Calculated properties

Within r²SCAN+rVV10, a surface Cu atom (bonded to 9 Cu, and to S of the adsorbate; 0.1 Å above the adsorbate-free surface's top heavy atom) beside intact adsorbed MeSH on clean (111) surface of copper (coverage 1.14 per nm²) is found to have a lower end of the Cu–Cu bond-length range of 2.54 Å, a max. Cu-Cu bond distance of 2.58 Å and a substrate–adsorbate bond distance d(Cu–S) of 2.31 Å.